Calculated properties

At the HSE06 ΔSCF on r2SCAN+rVV10 geometries level, a surface Al atom (bonded to 4 O, and to O of the adsorbate; 1.5 Å below the adsorbate-free surface's top heavy atom) beside reacted HCHO (turned into CH3O2 (with OH from the slab, on Al)) on amorphous Al2O3 with 7.2 OH groups/nm² (surface concentration Γ = 0.90 nm⁻²) (remark: one small patch, and a learned potential made the glass; the surface is metastable, as it has a lower form; other products may be lower) shows an Al 2p3/2 core-level shift with respect to the substrate line of 0.46 eV.